Simulation summary

[PBE0@PBE] CsCl-type cesium iodide, (110)-oriented surface, film thickness 12.7 Å: CBM depth below vacuum = 0.87 eV; vs experimental value: CsI (Pm-3m): electron affinity = 0.1 eV
[revPBE+D3(BJ)] rutile germanium dioxide in P42/mnm, (100)-oriented surface, film thickness 8.9 Å: CBM depth below vacuum = 6.07 eV
[GGA-PBEsol] ordered Ge0.5Si0.5O2 in C2221, (110)-oriented surface, film thickness 5.0 Å: CBM depth below vacuum = 4.18 eV
[GGA-PBEsol] ordered Ga0.5Al0.5P in Pmn21, (100)-oriented surface, film thickness 7.7 Å: CBM depth below vacuum = 3.91 eV
[DFT-LDA] MgZn2Te3 (magnesium zinc telluride), (100) film, slab thickness ca. 11 Å, Miller indices {110} referred to the underlying cubic lattice: CBM depth below vacuum = 3.42 eV
[SCAN] wurtzite CdS in P63mc, (11-20) surface, 10.5 Å film: CBM depth below vacuum = 4.27 eV; vs experimental value: CdS (P63mc): electron affinity = 4.5 eV (approximate value)
[PBE0@PBE] InAlSeTe in P3m1, sheet, 1 layer (remark: doubtful): CBM depth below vacuum = 3.54 eV
[GGA-PBE] zinc-blende aluminum antimonide, (110)-oriented surface, film thickness 8.7 Å: CBM depth below vacuum = 4.15 eV; vs experimental value: electron affinity = 3.65 eV (single crystal, (110) face, photoelectric threshold minus gap)